Calculated properties

## silver [R-3m, rhombohedral]
GFN1-xTB (tight binding) results
ΔE vs. BCC: -40.11 meV/atom

## ordered GeHf0.5Ti0.5O3 [Fm-3m, cubic]
AM05 results
m_e*: 0.28 m_0